A surface Ti atom (bonded to 8 Si, and to Cl and Mo of the adsorbate; 0.1 Å above the adsorbate-free surface's top heavy atom) beside reacted MoOCl4 (split into Cl2Mo (on Si and Ti), O (on Si and Ti) and 2 × Cl (on Ti)) on pristine C54 TiSi2(001) (surface concentration Γ = 0.64 nm⁻²) was studied in r2SCAN+rVV10 (remark: the thin slab distorts; the surface is metastable, as it has a lower form; other products may be lower), where its smallest bond length d(Ti–Si) equals 2.61 Å, its longest Ti–Si bond length equals 2.90 Å, its Ti–Cl bond length to the adsorbate equals 2.46 Å and its Ti–Mo bond length to the adsorbate equals 3.05 Å.

Within HSE06 hybrid DFT, an interstitial Si atom in Ga3AlP4 (space group P-43m) (atomically ordered alloy, each species in equilibrium with its pure elemental phase) (remark: a lower state may be missing; the guest may have taken a host atom's site; not checked against measurements) is found to have a defect formation enthalpy with the Fermi energy at midgap of 4.53 eV, a preferred defect charge q with the electron chemical potential at mid-gap of 0.00 e, a ΔE_f(q = +4) with the Fermi energy at the VBM of 1.28 eV, a ΔE_f(q = 0) with the Fermi energy at the VBM of 4.53 eV and a ΔE_f(q = -2) with the Fermi energy at the VBM of 8.55 eV.

Br on the O site in wurtzite ZnO (space group P63mc) (+1 charge state, 1 × 10²⁰ defects per cm³, excluding scattering by free carriers, isotropic average) was studied in PBEsol (partly with r2SCAN force constants) + T-matrix and Boltzmann transport (remark: the same calculation in r2SCAN missed its lab check on dopants that give free carriers; the defect's scattering is probably a little low), where its κ_L reduction at 300 K equals 37 % and its 300 K thermal resistivity rise due to defects equals 13 m K/kW.

Within LAK on r2SCAN geometries, a Ga atom (neighbours O at 1.84, 1.86, 1.86 and 1.89 Å; nearest metal Ga at 3.22 Å; 2.24 Å from the defect) at interstitial H (charge +1; as a hydroxyl; nearest metals Ga at 2.2 Å, Ga at 2.4 Å, Ga at 2.5 Å, In at 2.9 Å and Ga at 3.3 Å) in amorphous indium-gallium oxide (1:2 In:Ga) (remark: such values missed their lab check; a learned potential made the glass) is found to have a ⁷¹Ga quadrupolar coupling constant C_Q of 17.1 MHz and an EFG tensor asymmetry of 0.23.

Within rev-vdW-DF2, solid Cr(C8H10O2)(CO)3 (C8H10O2 has SMILES COc1cccc(OC)c1) (molecular crystal, SG Pnma, 8 f.u./primitive cell) (remark: the volume may be wrong, to judge by measurements) is found to have a density of 1.677 g/cm3, a shortest lattice parameter of 11.802 Å, a second-largest lattice constant of 13.327 Å, a longest lattice parameter of 13.812 Å and a lowest zone-center optical phonon frequency of 19 cm⁻¹.

polar o-phase (Pca21) Hf0.5Zr0.5O2(001) with RuAl(110) top and bottom contacts shorted together (8 cation planes thick, ordered alloy, CsCl-type RuAl strained to fit the film, abrupt single-domain model, polarization counted from cubic fluorite, with 1/2 O removed and 1/2 F added for each outermost cation at its top interface, polarized away from the top interface) was studied in PBEsol on r2SCAN+rVV10 geometries (remark: not checked against measurements), where its Φ_n(top interface) − Φ_n(stoichiometric top interface) equals -0.10 eV.

an extra Pt atom in amorphous W36Si14N50 (relaxed from the largest voids, mean over sites) was studied in r2SCAN meta-GGA (remark: a learned potential made the glass), where its Q_B(Pt), relaxed site equals -0.51 e, its Bader volume of Pt at rest equals 20.3 Å3, its magnetic moment of Pt at its equilibrium site equals 0 μB and its nearest-neighbor distance of Pt in the relaxed structure equals 2.14 Å.

a single W adatom on the Ru(0001) surface alloy with 25 at.% Mg in the outermost layer was studied in transition-state theory on PBEsol (remark: not checked against measurements; the added element's arrangement is assumed), where its single-path hopping rate in the most favorable direction at 25 °C equals 3.3e-32 s⁻¹, its single-path hopping rate in the most favorable direction at 100 °C equals 2.3e-23 s⁻¹, its single-path hopping rate in the most favorable direction at 250 °C equals 2.8e-13 s⁻¹ and its single-path hopping rate in the most favorable direction at 400 °C equals 1.1e-07 s⁻¹.

Within r2SCAN+rVV10, the ligand transfer O* + MoF6 → O-MoF5* + F*, which hands F to a top Hf atom (originally bonded to 5 O) on bare amorphous HfO2 (1.19 nm² cell) (remark: not checked against measurements; one patch of a glass that a learned potential made) is found to have a pre-reaction adsorption energy, negative for a bound state of -2.96 eV, a reaction energy relative to the separated reactants of -3.32 eV and a best-site reaction energy, ΔE_r, with the separated reactants as the zero of energy of -3.57 eV.

Within r2SCAN+rVV10, the etch step *AlCl2 + Cl2(g) → *AlCl2-Cl + Cl (on 1 Al and 1 N), where Cl is shared with Al (Cl2 splitting its Cl-Cl bond; once the site has reacted with 2 Cl2) on bare AlN(10-10) surface (simulation cell with a 0.93 nm² cross-section parallel to the surface) (remark: the saddle covers only a later part of the step) is found to have a r(Al-Cl) at the TS, bond formed of 2.69 Å, a Cl-Cl distance at the transition state, a bond that the reaction breaks of 4.53 Å and a lower bound on the magnitude of the transition-state imaginary frequency of 32 cm⁻¹.

aqueous F⁻-assisted H2O2 oxidation of the Si-Si bond of SiH(SiH3)(OH)-SiH3, a cluster model for silicon (+3 explicit H2O, [preassociated etchant] = 1 M, stepwise oxidation) was studied in ωB97M-V/SMD//B3LYP-D4 (remark: this method missed its lab check), where its ΔG of the reactant complex vs. separated reactants (25 °C) equals 7.0 kJ/mol, its ΔG‡(TS1) vs. separated reactants (Si–O formation + H transfer, 25 °C) equals 57.4 kJ/mol, its ΔG of the adduct intermediate with respect to the separate reactants at 25 °C equals 39.7 kJ/mol, its ΔG(TS2) vs. separated reactants (Si–O formation, Si–Si and O–O scission, H transfer, 25 °C) equals 71.6 kJ/mol and its Gibbs free energy of the product complex relative to the separated reactants at 25 °C equals -513.2 kJ/mol.

Within r2SCAN on r2SCAN+rVV10 geometries, an N atom (in C6H18N3Sn; bonded to 2 C and Sn) of reacted Sn(NMe2)4 (split into C6H18N3Sn (on Ni and Si) and C2H6N (on Si)) on clean NiSi(010) surface (indexed in Pnma with b as the shortest axis) (surface concentration Γ = 0.44 nm⁻²) (remark: the thin slab distorts; the surface is metastable, as it has a lower form; other products may be lower; a charge-transfer final state, so the main line may lie higher) is found to have a N Bader charge (core-hole state, incl. hole charge) of -1.19 e and a Bader electrons gained by the adsorbate upon core-hole creation (overestimates the charge transfer) of 0.57.

a single S atom inserted into amorphous Ti42Si8N50 (single cell, lowest-energy site, Ti neighbors at 2.37, 2.48, 2.53 and 2.57 Å) was studied in r2SCAN meta-GGA (remark: a most stable site has a host atom moved to another place, and a lower one may have been missed; a learned potential made the glass), where its lowest of the three normal-mode frequencies of sulfur in a rigid host equals 195 cm⁻¹, its ν_2 of S (fixed host, ν_1 ≤ ν_2 ≤ ν_3) equals 257 cm⁻¹ and its S vibrational frequency (frozen host, highest of three modes) equals 364 cm⁻¹.

Within HSE06 hybrid DFT, Ag on the Ga site in wurtzite GaN (space group P63mc) (charge 0, spin 1, about Cs symmetry, nucleus: Ga with 4 N at 1.93 to 1.95 Å, 1.93 Å from the atom with the most spin, mean of 2 alike) (remark: the isotropic part lacks core polarization) is found to have a Fermi contact term for ⁶⁹Ga of -35.1 MHz and a ⁶⁹Ga anisotropic hyperfine parameter b (A∥ = a + 2b) of -0.52 MHz.

An In atom (bonded to 5 O; to 6 O without the defect; 2.37 Å from the defect) at an O vacancy (charge +2; the missing O was bonded to 4 In; nearest metals In at 2.2 Å, In at 2.4 Å, In at 2.6 Å, In at 2.7 Å and In at 3.5 Å) in amorphous indium-gallium oxide (2:1 In:Ga) was studied in r2SCAN meta-GGA (remark: not checked against measurements; a learned potential made the glass; without the cell's charged background, about 0.2 eV higher per unit of positive charge; with the core hole its sign may differ), where its In 1s binding energy shift in the initial-state approximation, relative to the In mean in the pristine film equals 0.91 eV and its change in the atom's initial-state In 1s binding energy on introducing the defect equals 0.29 eV.

Within B2GP-PLYP-D3(BJ)//ωB97X-D3(BJ), the gas-phase dissociation Ni(dmae)2 → Ni(dmae) + dmae (dmae: 2-dimethylaminoethoxo) (remark: not checked against measurements; the double hybrid and the other functionals disagree; spin-contaminated; an electronic state is unsure) is found to have a bond dissociation energy (BDE) at 0 K of 5.32 eV.